We ran r2SCAN meta-GGA on Li4BeSiO2N2 [Pmmn] and found that its formation energy from the elements is -1.69 eV atom⁻¹.